Calculated properties

r2SCAN+U predicts that Ca₂CrWO₆ (#2) has an absolute value of the spin moment μS at the Cr site (SOC included) of 2.34 μ_B and an absolute value of the spin moment μS at the W site (SOC included) of 0.40 μ_B.